First-principles data

With rev-vdW-DF2, we obtain for ordered W0.5Mo0.5Te2 [Pmmn, no. 59] a lattice parameter a of 3.550 angstrom, a cell length b of 14.10 angstrom, a length of lattice vector c of 6.150 angstrom, a mass density of 8.526 g/cm^3, an average nearest-neighbor distance of 2.740 angstrom and a mean interlayer spacing ⟨d⟩ of 7.050 angstrom.